Relaxed structures from a DFT study of these cases, among others:
- the reaction HF(g) → HF(surface, split or whole) on initially bare amorphous HfO2, after adsorbing 0.8 HF per nm²
- the reaction HF(g) → HF(surface, split or whole) on initially bare amorphous HfO2, after adsorbing 2.5 HF per nm²
- the removal of one surface atom as H2O(g) on initially bare amorphous HfO2, after adsorbing 2.5 HF per nm²
- the reaction HF(g) → HF(surface, split or whole) on initially bare amorphous HfO2, after adsorbing 5.0 HF per nm²
- the removal of one surface atom as HfF4(g) on initially bare amorphous HfO2, after adsorbing 5.0 HF per nm²
- the removal of one surface atom as H2O(g) on initially bare amorphous HfO2, after adsorbing 5.0 HF per nm²
- the reaction HF(g) → HF(surface, split or whole) on initially bare amorphous HfO2, after adsorbing 7.5 HF per nm²
- the removal of one surface atom as HfF4(g) on initially bare amorphous HfO2, after adsorbing 7.5 HF per nm²

They can include metastable forms and reference structures, such as a clean host or a free molecule. Learned potentials proposed many of the starting structures, and made any amorphous part.

The surface at one coverage (F18H24Hf28O59), relaxed in r2SCAN+rVV10 with the first 49 atoms held:
129
Lattice="11.0452 0 0 -0.3012 10.8186 0 0 0 31" pbc="T T F"
H 3.936 6.808 2
O 4.147 7.473 2.655
H 0.503 1.544 3.021
H 2.618 3.776 3.005
O 1.034 0.885 3.479
O 1.971 3.436 3.627
H 6.892 8.544 3.691
O 1.544 9.102 3.869
O 9.528 8.735 4.066
Hf 3.057 7.979 4.209
H 4.377 10.627 4.22
O 2.018 6.307 4.3
O 4.565 9.685 4.311
O 6.901 8.257 4.61
Hf -0.088 9.996 4.559
O 10.165 4.413 4.75
Hf 2.333 1.742 4.914
O 4.261 1.958 4.916
Hf 1.026 4.792 4.981
H 6.879 6.044 4.958
O 9.872 0.572 5.287
O 6.962 5.309 5.578
O 7.571 2.533 5.751
Hf 8.725 8.243 5.782
O 1.72 0.124 5.932
Hf 5.617 9.168 6.042
O 1.548 3.061 6.129
Hf 8.717 4.309 6.109
O 3.958 7.954 6.117
Hf 5.618 2.347 6.356
O 9.403 6.454 6.389
O 10.53 9.066 6.431
O 5.564 0.263 6.567
Hf 8.797 1.012 6.78
O 7.66 9.826 6.836
O 0.983 5.385 6.872
O 5.046 4.194 6.951
O 6.887 7.56 6.973
O 9.74 2.813 7.215
Hf 6.206 5.764 7.69
O 1.466 8.172 7.661
Hf 0.733 10.249 7.7
Hf -0.152 6.857 7.828
Hf 0.517 3.438 7.92
O 7.726 4.499 7.956
O 4.279 2.079 8.061
O 6.846 1.814 8.203
Hf 3.387 7.977 8.179
O 5.192 9.052 8.168
O 10.028 0.151 8.193
O 1.019 1.5 8.313
O 4.162 6.12 8.393
O 2.808 10.172 8.539
Hf 5.269 0.346 8.675
Hf 3.986 3.914 8.769
O 10.401 5.149 8.781
O 9.395 8.127 8.779
Hf 7.366 8.743 8.775
O 2.074 4.019 9.137
O 6.698 6.931 9.353
Hf 7.584 3.09 9.597
O 5.868 4.45 9.643
O 6.7 10.457 9.578
O 0.441 9.848 9.722
Hf 10.78 1.047 9.939
O 8.856 1.616 10.092
O -0.014 3.126 10.225
H 6.563 6.755 10.308
O 2.936 8.121 10.273
O 0.334 7.035 10.425
O 4.358 0.442 10.462
H 5.732 4.777 10.544
O 3.913 3.06 10.631
Hf 2.357 10.205 10.616
Hf 10.046 8.624 10.698
O 6.484 1.936 10.84
Hf 10.401 5.075 10.819
O 7.901 8.828 10.94
O 1.606 1.137 10.961
O 8.538 4.104 11.13
F 8.981 6.62 11.059
Hf 1.953 3.133 11.183
Hf 7.88 0.247 11.331
O 9.688 10.585 11.374
O 1.327 5.048 11.586
Hf 2.014 6.994 11.738
F 6.24 6.751 11.795
Hf 4.871 1.739 12.025
F 1.134 8.99 11.983
O 3.845 5.789 12.052
H 4.758 6.167 12.089
F 5.769 10.788 12.309
H 3.845 4.901 12.472
F 3.35 0.003 12.58
F 6.188 3.664 12.629
F 9.764 8.146 12.702
F 8.167 1.783 12.812
O 3.304 3.03 12.865
F 10.058 4.929 12.889
Hf 7.642 7.868 12.855
O 0.702 2.598 13.006
H 10.235 10.684 12.984
O 3.411 8.243 13.07
Hf 8.213 3.863 13.2
H 3.264 9.208 13.153
F 7.878 9.935 13.159
H 0.637 1.657 13.258
H 4.359 8.119 13.297
H 0 3.044 13.534
F 7.843 5.899 13.522
F 1.107 6.946 13.513
H 2.984 2.84 13.753
F 5.956 8.25 13.764
O 10.905 0.038 13.891
F 5.097 1.537 14.037
H 10.147 0.372 14.397
F 9.621 3.045 14.351
H 0.439 7.932 14.389
H -0.135 9.493 14.524
F 8.396 8.106 14.806
H 6.064 1.314 15.003
F 7.265 3.692 14.969
H 10.021 8.246 14.986
O -0.081 8.57 14.99
H 8.239 9.468 15.382
H 7.148 2.359 15.534
H 7.493 0.725 15.649
O 6.796 1.417 15.73
F 8.348 10.349 15.784
